DFT results

With optB88-vdW//r²SCAN+rVV10, we obtain for aniline adsorbed on Cu2O(100) model of the Cu native oxide, with 5.6 bridging OH sites per nm² (lateral cell area: 1.43 nm²) (remark: not checked against measurements) a molecular adsorption energy (negative if bound) of -0.91 eV.
With rev-vdW-DF2, we obtain for MoO2(CH3)F adsorbed on Mo(110) a net Bader charge on the adsorbate of -2.13 e, a work function change on adsorption (one adsorbate per 1.12 nm²) of 0.03 eV and a highest harmonic wavenumber of the adsorbate of 2982 cm-1.
Calculations on a free-standing (100) film of 6 cation layers cut from polar orthorhombic (Pca21) Hf0.5Zr0.5O2 (polar axis c, Hf and Zr in alternate planes, at -1.5% biaxial strain, bare) with r²SCAN+rVV10 (remark: not checked against measurements) yield a spacing between cation layers 1 and 2 (counted from the polarization's positive face) of 2.685 Å, a spacing between cation layers 2 and 3 (counted from the polarization's positive face) of 2.672 Å, a spacing between cation layers 3 and 4 (counted from the polarization's positive face) of 2.664 Å, a spacing between cation layers 4 and 5 (counted from the polarization's positive face) of 2.673 Å and a spacing between cation layers 5 and 6 (counted from the polarization's positive face) of 2.696 Å.
Calculations on gaseous AlMe(OSiH3)⁺ (singlet, cation of: methyl(siloxo)aluminium) with ωB97X-D3(BJ) yield a Al-C distance of 1.904 Å, a Al-O distance of 1.614 Å and a C-Al-O angle of 180 degrees.